First-principles data

crystal; symmetry; theory; result
Ga4P2AsSb; P-4m2; GGA-PBEsol; "hole mass (harmonic mean over directions) 0.108 m_e; shear modulus (Hill average) 43.13 GPa; Young's modulus (Hill average) 107.5 GPa; elastic constant C11 137.8 GPa; elastic constant C12 24.52 GPa"
As2Se5Sn; P1; optB88-vdW; hole mass (harmonic mean over directions) 0.984 m_e